α-cristobalite GeO$_2$, neutral H at an interstitial site, 24-atom host supercell | GGA-PBE | greatest distance moved by any host atom: 0.354 Å
tetragonal HfTaNbC$_3$ (I4mm, No. 107), neutral C self-interstitial, 30-atom host supercell | r²SCAN | greatest distance moved by any host atom: 0.355 Å
rhombohedral ScBi$_2$AlO$_6$ (R3, No. 146), neutral vacancy on the O sublattice (next to 1 Al), 30-atom host supercell | GGA-PBEsol | greatest distance moved by any host atom: 0.377 Å
wurtzite MgO (P6$_3$mc, No. 186), neutral F at an interstitial site, 36-atom host supercell | GGA-PBEsol | greatest distance moved by any host atom: 0.193 Å